With SOGGA, we obtain for Cu2HgSnSe2Te2 in P1 a mean density of states in a window of roughly ±0.4 eV centred on EF of 0.164 states/eV per atom.
With HISS, we obtain for Y3MnAl3SiGe in P-6 (FM spin arrangement) a mean density of states in a window of roughly ±0.4 eV centred on EF of 0.308 states/eV per atom, a spin polarization near the Fermi level of 10.07 % and a largest local spin magnetic moment μ_spin of 3.830 μB.
With r²SCAN+D3(BJ), we obtain for Hf3TaS2Te5Se in Pm (+1.5% (010) biaxial strain) a mean density of states in a window of roughly ±0.4 eV centred on EF of 0.373 states/eV per atom, an E_strain of 2.625 meV/atom and an avg. in-plane stress (+ = tension) of 0.972 GPa.
Calculations on Zr6Zn7 in R-3m with TASK yield a mean density of states in a window of roughly ±0.4 eV centred on EF of 0.775 states/eV per atom.
Calculations on Ta3Co4Ge2Si2 in Immm with r²SCAN+rVV10 yield a mean density of states in a window of roughly ±0.4 eV centred on EF of 0.466 states/eV per atom.
With r²SCAN+rVV10, we obtain for AlBNSb in P3m1 (6 GPa) a mean density of states in a window of roughly ±0.4 eV centred on EF of 0.142 states/eV per atom.
With DFT (LDA), we obtain for HfZrFe4 in P-3m1 (constrained to the HfTiFe4 lattice) a mean density of states in a window of roughly ±0.4 eV centred on EF of 1.187 states/eV per atom, a spin polarization near the Fermi level of -10.77 % and a largest local spin magnetic moment μ_spin of 1.469 μB.
With DFT-PBEsol, we obtain for Au8Ag3 in C2/m (+3% equibiaxial strain in (001), other strain components zero) a mean density of states in a window of roughly ±0.4 eV centred on EF of 0.277 states/eV per atom, an E_strain of 28.77 meV/atom and an avg. in-plane stress (+ = tension) of 8.182 GPa.
Calculations on Ba3ScRu2O9 in P-3m1 with TM yield a mean density of states in a window of roughly ±0.4 eV centred on EF of 0.491 states/eV per atom and a largest local spin magnetic moment μ_spin of 1.324 μB.
With DFT-r2SCAN, we obtain for MgScAu4Zn2 in R3m (ordering with R3m symmetry, 75% of pairs unlike) a mean density of states in a window of roughly ±0.4 eV centred on EF of 0.351 states/eV per atom and a total energy minus that of the R-3m configuration in which 100% of pairs are unlike of 14.00 meV/atom.
With DFT-PBEsol, we obtain for NbVN2 in Pmm2 a mean density of states in a window of roughly ±0.4 eV centred on EF of 0.191 states/eV per atom and an energy difference ΔE with respect to the Imm2 ordered configuration of 16.79 meV/atom.
With DFT-r2SCAN, we obtain for ScMnS3 in Pnma a mean density of states in a window of roughly ±0.4 eV centred on EF of 0.192 states/eV per atom, a spin polarization near the Fermi level of 98.60 % and a largest local spin magnetic moment μ_spin of 3.816 μB.